First-principles data

[GGA-PBEsol] monoclinic Zr4PdPt3Ge4 (Pm): volume per atom = 16.8 Å3/atom
[SG4] orthorhombic ordered In0.5Ga0.5P0.5Sb0.5 (P2221), +2% (001) biaxial strain: volume per atom = 27.2 Å3/atom